Calculations on an In atom (bonded to 4 O; 3.04 Å from the defect) at interstitial H (charge +1; as a hydroxyl; nearest metals Ga at 2.6 Å, Zn at 2.7 Å, In at 2.7 Å, In at 3.0 Å and In at 3.0 Å) in InGaZnO4 quenched into the amorphous state at 270 K ps⁻¹ with DFT-r2SCAN (remark: such values missed their lab check, which had only other elements; a learned potential made the glass; includes a lasting rearrangement of the glass; the sign means little, as η is near 1) yield a quadrupole coupling constant C_Q of ¹¹⁵In of 129 MHz and a η (EFG) of 0.96.